Crystal & Symmetry & Case & Method & Remark & Result \\
\hline
adsorbed CH$_{3}$OH on Ir(211) with preadsorbed CO at 9.1 per nm² & - & 1.09 nm² cell & rev-vdW-DF2 & this method missed its lab check on clean surfaces & surface binding energy of the adsorbate, E$_{b}$ (negative if bound) -0.63 eV; change in adsorption energy relative to the clean surface (positive = weaker binding) 0.29 eV \\
a-InGaZnO$_{4}$ with OH coverage of 6.9 nm⁻² & - & surface Ga atom (bonded to 4 O, and to N of the adsorbate; 1.0 Å below the adsorbate-free surface's top heavy atom) beside the adsorbed product of the step O-Hf(NMe2)3* + H2O → O-Hf(NMe2)2(OH)* + HNMe2 (earlier: Hf(NMe2)4 binds at O-H and loses NMe2 as HNMe2), coverage 0.86 per nm² & HSE06 ΔSCF on r²SCAN+rVV10 geometries & its lab check passed, but had no case like this; one small patch, and a learned potential made the glass; the surface is metastable, as it has a lower form; its calibration, in a metal, may not carry over; the product may have lower forms & Ga 2p3/2 binding energy (referenced to the vacuum level of the adsorbate-free surface, calibrated to one measured line) 1121.97 eV \\
a-HfO$_{2}$ on a-Al$_{2}$O$_{3}$ & - & Al atom (bonded to 4 O at 1.81 to 2.06 Å; 1.7 Å from the defect's centre; at the interface) at an O vacancy (charge -2; 0.5 Å into the amorphous HfO2 from the interface) in a stack & r²SCAN ΔSCF on HSE06 geometries & atoms' shifts narrowly missed their lab check; one small model of the interface; includes a wider rearrangement of the stack; the frozen core made Al's shifts 12% off in test molecules & Al 2p binding energy shift with respect to the same atom without the defect -1.33 eV \\
H at an interstitial site in amorphous In-Al-Zn oxide (In:Al:Zn = 3:1:2 at. ratio) & - & 154-atom sample no. 4 & HSE06 (relaxed in HSE06) & a learned potential made the glass; not checked against measurements; the RPA puts such levels lower in energy & energy below the CB edge at which the formation energies of the most stable +1 site and the most stable -1 site cross (hydride only for charge -1) -0.99 eV; defect level +1/-1 below E$_{C}$ (positive = below the CBM), with each charge state at its minimum-energy site -0.56 eV \\
amorphous In-Ga oxide (In:Ga = 1:5) & - & O atom (bonded to 3 Ga; 3.05 Å from the defect) at an O vacancy holding one H (charge +1; as H on metal; the missing O was bonded to 4 Ga; nearest metals Ga at 1.9 Å, Ga at 2.2 Å, Ga at 2.3 Å, Ga at 2.5 Å and Ga at 3.3 Å) & LAK on r²SCAN geometries & such values missed their lab check; a learned potential made the glass; the sign means little, as η is near 1 & nuclear quadrupole coupling constant C_Q of ¹⁷O -4.79 MHz \\
amorphous ternary oxide containing indium and zinc in a mole ratio of 5 to 1 & - & In atom (bonded to 6 O at 2.10 to 2.49 Å), defect-free, quenched sample 3 & LAK on r²SCAN geometries & such values missed their lab check, which had only other elements; a learned potential made the glass & C_Q(¹¹⁵In) 319 MHz \\
reaction PH* → H* + P* on Al/Cu-terminated η2-CuAl(001) (axes b < c < a) & - & - & harmonic transition-state theory on RPBE//rev-vdW-DF2 & - & log10 k$_{fwd}$ (s⁻¹) at 200 °C 7.4; log10 k$_{fwd}$ (s⁻¹) at 300 °C 8.4; log10 k$_{fwd}$ (s⁻¹) at 400 °C 9.1; lg(k$_{rev}$/s⁻¹) at 300 °C, site-normalised, unit coverages 4.4 \\
AlH(N(CH3)2)2 adsorbed on Al-terminated D023-ZrAl3(110) & - & - & RPBE//rev-vdW-DF2 & the same calculation in rev-vdW-DF2 missed its lab check & surface binding energy of the adsorbate, E$_{b}$ (negative if bound) -1.76 eV; ΔE$_{form}$ (ref. Al(s), CH$_{4}$(g), NH$_{3}$(g), H$_{2}$(g)) 2.80 eV \\
theta-Al$_{2}$O$_{3}$ & C2/m, no. 12 & complex of an oxygen vacancy and hafnium on the aluminum site (V$_{\mathrm{O}}$–Hf$_{\mathrm{Al}}$), in its lowest form at each charge & hybrid DFT (HSE06) & the supercell may bias an open shell's anisotropy; not checked against measurements & formation energy relative to the unstrained crystal at -1.5% hydrostatic volume strain, defect charge 0 127 meV; formation energy relative to the unstrained crystal at +1.5% hydrostatic volume strain, defect charge 0 -128 meV; formation enthalpy change of the defect in charge state 0 with -2% equibiaxial strain in the (001) plane 312 meV; formation enthalpy change of the defect in charge state 0 with +2% equibiaxial strain in the (001) plane -341 meV; formation energy relative to the unstrained crystal at -1% strain under [100] uniaxial stress, defect charge 0 8 meV; formation energy relative to the unstrained crystal at +1% strain under [100] uniaxial stress, defect charge 0 -8 meV \\
thermal ALD of Ru on Ru(10-15) from Ru(cymene)(chd), then O2 & - & doses: 10 Pa for 2 s then 100 Pa for 10 s, with 5 s purges, chd: 1,3-cyclohexadiene, cymene: p-cymene & a mean-field microkinetic model on r²SCAN+rVV10//rev-vdW-DF2 (worse than guessing on published processes) & this model missed its lab check; every site acts as a step edge in the model; the precursor already loosens a ligand as it lands; the model has no sink for the precursor's carbon, so any that stays limits growth; saturation is unsure, as dense layers rebuild the surface; no growth of Ru, with solid RuO2 favoured; that may be false, as this functional puts deposition too far uphill & net Ru GPC at 100 °C 0.00 atoms/nm²; net Ru GPC at 200 °C 0.00 atoms/nm²; net Ru GPC at 300 °C 0.088 atoms/nm² \\
InN & - & hafnium on the indium site (Hf$_{\mathrm{In}}$), charge +1, no free-carrier scattering, 1e20 defects/cm³ & HSE06 (partly with r²SCAN force constants) + T-matrix and Boltzmann transport & the same calculation in r2SCAN missed its lab check on dopants that give free carriers & mean rate of pure mass-difference scattering of phonons by defects at 0.5 THz 0.0057 ns⁻¹; mean rate of pure mass-difference scattering of phonons by defects at 1 THz 0.10 ns⁻¹; mean rate of pure mass-difference scattering of phonons by defects at 1.5 THz 0.68 ns⁻¹; mean rate of pure mass-difference scattering of phonons by defects at 2 THz 3.5 ns⁻¹; mean rate of pure mass-difference scattering of phonons by defects at 3 THz 20 ns⁻¹; mean rate of pure mass-difference scattering of phonons by defects at 4 THz 14 ns⁻¹ \\
amorphous In-Ga-Zn oxide (In:Ga:Zn = 1:3:2) & - & O atom (of a hydroxyl; neighbours Ga at 1.95 Å (which has 5 O), Ga at 1.99 Å (5 O); H at 0.974 Å; 0.97 Å from the defect) at interstitial H (charge +1; as a hydroxyl; nearest metals Ga at 2.5 Å, Ga at 2.5 Å, Ga at 3.3 Å, Zn at 3.4 Å and Ga at 3.5 Å) & DFT (r2SCAN) & not checked against measurements; a learned potential made the glass; without the cell's charged background, about 0.2 eV higher per unit of positive charge; with the core hole its sign may differ & O 1s BE shift (initial state only) vs. mean O BE of the defect-free film 1.30 eV; O 1s BE shift (initial state only, same atom, defective minus pristine) 1.62 eV \\
aqueous B(OH)F-OSi(OH)$_{3}$ + H2O reaction with H$_{3}$PO$_{4}$ assistance (B-O cleavage, borosilicate glass cluster model) & - & 3 further explicit waters, etchant at 1 mol/L, a second alternative to the lowest path found, associative path & PBE0-D3(BJ)/SMD//B3LYP-D4 & this method missed its lab check & overall free-energy barrier ΔG‡ (25 °C, largest climb from the reactants or any earlier minimum) 56.1 kJ/mol \\
polar Pca2₁ phase of Hf$_{0.5}$Zr$_{0.5}$O$_{2}$ doped with N on 3.12% of anion sites and compensated by vacancies on 1.56% of O sites & - & clamped to the polar phase's (111) plane at 0% biaxial strain, in its own lowest orientation, one quasi-random Hf16Zr16O61N2 cell & HSE06 on r²SCAN+rVV10 geometries & not checked against measurements & highest occupied level relative to that of the polar Pca2_1 film, aligned at the anions 0.00 eV; lowest unoccupied level relative to that of the polar Pca21 film, aligned at the anions 0.00 eV \\
H$_{2}$O + Si(OH)$_{3}$(OSc(OH)$_{2}$(H$_{2}$O)) → Si(OH)$_{4}$ + Sc(OH)$_{3}$(H$_{2}$O) (in water) & - & undissociated molecules at 1 mol/L in pure water, no explicit solvent & PBE0-D3(BJ)/SMD//B3LYP-D4 & checked against only a few measurements & reaction free energy at 25 °C 20.3 kJ/mol \\
B-Ta$_{2}$O$_{5}$ & - & bromine on the oxygen site (Br$_{\mathrm{O}}$), on the 4e site with 2 Ta neighbours at a mean 1.91 Å & hybrid DFT (HSE06) & a further charge may be stable; this method missed its lab check & max. stable charge state q 7 e \\
AlInSe$_{3}$ monolayer, α-In$_{2}$Se$_{3}$ structure, selenium-aluminum-selenium-indium-selenium from the bottom & - & the polar form is the one with its fourfold metal below, in a form with sixfold metals and the middle anion centred (AbCaB), on its own relaxed lattice & DFT (LDA) & not checked against measurements & relative energy (polar phase set to zero) 50.95 meV per 5-atom cell \\
normal spinel Al$_{2}$MgO$_{4}$ & - & antimony on the aluminum site (Sb$_{\mathrm{Al}}$) & DFT (r2SCAN) & - & antimony Bader net charge at a total defect charge of +2 3.10 e; antimony Bader net charge at a total defect charge of 0 1.93 e; antimony Bader net charge at a total defect charge of -2 0.61 e; antimony Bader net charge at a total defect charge of -3 -0.02 e; antimony Bader net charge at a total defect charge of -4 -0.70 e \\
pristine anatase TiO$_{2}$(001) & - & etch step *TiBr2 + HBr(g) → *TiBr2-Br + H (on 1 O), where Br is shared with Ti (HBr splitting its H-Br bond; once the site has reacted with 2 HBr), 1.28 nm² cell & transition-state theory on HSE06-D3(BJ)//r²SCAN+rVV10 & not checked against measurements; the reference surface relaxed to a lower form; the surface is metastable, as it has a lower form & common logarithm of the reaction frequency per free site in s⁻¹ at 25 °C, gas supplied at 1 Torr -8.8; common logarithm of the reaction frequency per free site in s⁻¹ at 250 °C, gas supplied at 1 Torr -4.0; common logarithm of the reaction frequency per free site in s⁻¹ at 600 °C, gas supplied at 1 Torr -1.3; log10 k (k in s⁻¹) at 25 °C, starting from the adsorbed state -4.1; log10 k (k in s⁻¹) at 250 °C, starting from the adsorbed state 2.7; log10 k (k in s⁻¹) at 600 °C, starting from the adsorbed state 6.3 \\
α-cristobalite SiO2(101) with 4.9 single silanols per nm² & - & band of the Si-O stretch of OH bonded to Si (mixed with the motion of the slab's own bonds; the higher in wavenumber of 2 such; 2 modes per cell) at the reacting site after the step O-H* + HfCl4 → O-HfCl3* + HCl, 1.6 nm² cell & DFT-PBEsol & such values missed their lab check in r2SCAN+rVV10; the product may have lower forms & harmonic vibrational frequency (intensity-weighted average) 970 cm⁻¹ \\
GaSb & - & beryllium on the gallium site (Be$_{\mathrm{Ga}}$), in its lowest form at each charge & DFT (r2SCAN) & not checked against measurements & isotropic elastic dipole in charge state -1 with the Fermi level at the VBM (positive for lattice expansion) -5.4 eV \\
a Ga vacancy near the interface of SiO2 on GaN(1-100) & - & 6.2 Å into the GaN from interface 2, at a site bonded to 4 N, Fermi level at the VBM of GaN, against α-Ga & DFT (r2SCAN) & one site in one model; a broken-symmetry spin state; not checked against measurements & formation energy, charge state +1 7.37 eV \\
amorphous Ga2O3 & - & O atom (bonded to 3 Ga; 2.73 Å from the defect) at an O vacancy (charge 0; the missing O was bonded to 3 Ga; nearest metals Ga at 1.6 Å, Ga at 1.6 Å, Ga at 2.7 Å, Ga at 3.1 Å and Ga at 3.6 Å) & DFT (r2SCAN) & such values missed their lab check; a learned potential made the glass & nuclear quadrupole coupling constant C_Q of ¹⁷O 6.17 MHz; quadrupolar asymmetry parameter η$_{Q}$ 0.46 \\
reaction Ni(dmap)2* → Ni(CH3N(CH3)CH2C(CH3)O)(dmap)* + H* on Ni/Si-terminated NiSi(111) precovered with 1.3 dmap per nm² & - & 1.54 nm² cell, dmap: 1-dimethylamino-2-propoxide & harmonic transition-state theory on optB88-vdW//rev-vdW-DF2 & the same calculation in rev-vdW-DF2 missed its lab check on clean surfaces' barriers; the barrier may be far too high, as the path may not begin at the reactant's lowest pose; may be too fast, as any rise to the separated fragments isn't counted & log10 k$_{fwd}$ (s⁻¹) at 200 °C -7.4; log10 k$_{fwd}$ (s⁻¹) at 300 °C -3.5; log10 k$_{fwd}$ (s⁻¹) at 400 °C -0.6; log10 of the reactive sticking coefficient at 300 °C, neglecting site blocking by the layer 0.0 \\
elementary step SiF$_{3}$N(CH$_{3}$)$_{2}$(ad) → N(CH$_{3}$)$_{2}$(ad) + SiF$_{3}$(ad) on HfSi(210) terminated by Si atoms (axis order b < c < a) & - & - & r²SCAN+rVV10//rev-vdW-DF2 & not checked against measurements & ΔE$_{rxn}$ (species adsorbed separately) -0.07 eV \\
ZnCu (111) surface & Pm$\bar{3}$m, no. 221 & 16.9 Å slab, with a stepped cut in a cell of 4.13 × 7.15 Å, for the Cu atom 1.11 Å below the outermost atom & DFT (r2SCAN) & may depend on the slab's thickness & q$_{Bader}$ -0.19 e; closest Cu-Zn contact 2.516 Å \\
CaTiO$_{3}$ in the perovskite structure with 3 Nd and 3 Al substituting for Ca and Ti, respectively, per 8 f.u. & - & one quasi-random cell, stress-free, space group P1, pseudocubic axes a ≤ b ≤ c & DFT (LDA) & not checked against measurements; the perovskite cell's tilts and polarity may come from its cation order; includes local shifts around the defects & average Ti polar off-centering along a 0.001 Å; avg. Ti polar shift ∥ b 0.020 Å; mean polar off-centring of titanium along the c axis 0.037 Å \\
pristine Mo(110) & - & surface Mo atom (bonded to H and 10 Mo, and to Si of the adsorbate; level with the adsorbate-free surface's top heavy atom; one of 2 alike) beside intact adsorbed SiH3(NEt2), coverage 0.89 per nm² & PBEsol ΔSCF on r²SCAN+rVV10 geometries & its lab check passed, but had no case like this; at best metastable, as a reacted form is lower & Mo 3d5/2 core-level binding energy relative to E$_{F}$ (calibrated against one experimental peak) 227.63 eV; XPS chemical shift of Mo 3d5/2 from the substrate component -0.27 eV \\
the reaction RhF5* → RhF4* + F* on Si-terminated MnP-type RhSi(011) (axes b < a < c) precovered with 7.6 F per nm² & - & 1.58 nm² cell & rev-vdW-DF2 & this method missed its lab check on clean surfaces' barriers; the surface itself rearranges; the layer rearranges into a higher form than its reference, and a lower one may exist; an adsorbed state may be short-lived; the search may have missed a lower arrangement of the layer & activation energy from the adsorbed reactant 0.11 eV \\
V_O defect in the interface region of a-ZrO$_{2}$ on a-Al$_{2}$O$_{3}$ & - & 5.4 Å into the amorphous ZrO2 from interface 1, total charge 0, reaction: the O vacancy + H2 → 2 H on its cations & RPBE & one path at one site in one model; the start was held apart, and is no minimum; the H2 is bound to the site; not checked against measurements & energy of the initial state with respect to the neutral site plus free H$_{2}$ 0.42 eV \\
GaSb (F-43m) with Be on 6.25% of the Ga sites (1.1×10²¹ cm⁻³) & - & periodic array of neutral dopants, at the undoped r2SCAN+rVV10 lattice, no spin-orbit coupling & LAK on r²SCAN geometries & not checked against measurements & hole Fermi energy (E$_{v}$ − E$_{F}$) with the acceptors replaced by host atoms and their holes compensated by jellium 0.387 eV \\
BN & F$\bar{4}$3m, no. 216 & complex of hydrogen at an interstitial site and beryllium on the boron site (H$_{\mathrm{i}}$–Be$_{\mathrm{B}}$), charge -1, spin 1/2, about C3v symmetry, nucleus: N with 4 B at 1.55 to 1.57 Å, 3.19 Å from the atom with the most spin, mean of 3 alike & DD-PBE0 on HSE06 geometries & this charge is never the stable one & a$_{iso}$(¹⁴N) 7.04 MHz; axial part b of the ¹⁴N hyperfine interaction (A∥ = a$_{iso}$ + 2b) 0.48 MHz; ¹⁴N quadrupole coupling constant e²qQ/h -0.29 MHz; Voronoi spin population of the atom 0.008 electrons \\